First-principles data

Calculations on polar orthorhombic (Pca21) ZrO2 with Ce on 6.25% of the cation sites (clamped to the polar phase's (111) plane at -3% biaxial strain, in its own lowest orientation, one quasi-random Zr30Ce2O64 cell) with GGA-PBEsol (remark: not checked against measurements) yield a relative energy with respect to the ferroelectric Pca2_1 film of -0.7 meV per formula unit.

With HSE06 on r2SCAN geometries, we obtain for a Zn atom (bonded to 4 O; 3.37 Å from the defect) at interstitial H (charge -1; as a hydroxyl; nearest metals In at 2.6 Å, Zn at 2.6 Å, Ga at 2.7 Å, In at 2.7 Å and In at 2.7 Å) in amorphous InGaZnO4 (remark: such values missed their lab check; a learned potential made the glass; metals trap two of the electrons, and in HSE06 such forms are almost never as stable as charge +1) a C_Q (e²qQ/h) of ⁶⁷Zn of -13.7 MHz.

With ωB97M-V//ωB97X-D3(BJ), we obtain for the gas-phase abstraction pathway from TiBr4 + H to TiBr3 + HBr (remark: this method missed its lab check on activation energies) an activation enthalpy ΔH‡ at 298 K for the doublet pathway from isolated reactants of 23.1 kJ mol⁻¹.

Calculations on one impact of a neutral 25 eV Ar atom on Si(100)-2×1 fully covered by Br-Si-Si-Br dimers (incident along the normal, on a line that passes 0.93 Å from Br 2.1 Å above the top and 0.70 Å from Si at the top, slab at 0 K) with r2SCAN meta-GGA (remark: not checked against measurements; one trajectory, not a mean) yield an E_final − E_initial (relaxed slab + outgoing species at rest vs. untouched slab + free projectile) of 6.13 eV.